Calculated properties

## monoclinic Cu2SiS3 (Cc)
DFT-r2SCAN results
enthalpy of formation: -0.56 eV per atom